## Ge2BiSbTe5 in Cm, (010) surface, 6.2 Å film
DFT (PBEsol) results
ionisation energy: 4.68 eV

## FeNi3B4 in Pm, neutral interstitial oxygen (O_i), 32-atom host supercell
r2SCAN meta-GGA results
mean density of states in a window of roughly ±0.4 eV centred on EF: 0.345 states/eV per atom
spin polarization near the Fermi level: -2.54 %
total magnetization of the cell: 5.023 μ_B
maximum local spin moment: 1.460 μ_B

## TiW6(110) surface in C2/m, 8.6 Å slab
DFT (PBEsol) results
mean density of states in a window of roughly ±0.2 eV centred on EF: 0.798 states/eV per atom

## B5N3As2 in R3m
optB88-vdW results
mean density of states in a window of roughly ±0.4 eV centred on EF: 0.074 states/eV per atom

## Ti2InC in P63/mmc, neutral C vacancy, 32-atom cell
DFT (PBEsol) results
mean radial displacement of the defect's first coordination shell (positive outward): 0.074 Å
maximum change in position of a host atom: 0.076 Å

## mercuric telluride (HgTe) in F-43m, (110) face, 9.4 Å slab
DFT-LDA results
remark: doubtful: it includes the strain energy of another functional's geometry
surface energy σ: 0.25 J/m²

## Ba4SiGe3O12 in P1
vdW-DF-cx results
conduction-band effective mass: 0.45 m_0

## YFe2Si2 in I4/mmm
DFT (PBE) results
mean density of states in a window of roughly ±0.2 eV centred on EF: 0.884 states/eV per atom

## Na3LiBr2Cl2 in Cmm2
DFT (PBEsol) results
conduction-band effective mass: 0.54 m_0

## TiSnO4 in P6_3mc
DFT (PBEsol) results
static dielectric constant κ: 4.8

## Cu, (111) film, about 10 Å thick, with Ni for the outermost Cu
PW91 results
net magnetization: 0.10 Bohr magnetons per atom

## Mo2SSe3 in P3m1, neutral vacancy on the sulfur sublattice (VS), 24-atom host supercell
PBE+D3(BJ) results
mean radial displacement of the defect's first coordination shell (positive outward): -0.022 Å
maximum change in position of a host atom: 0.041 Å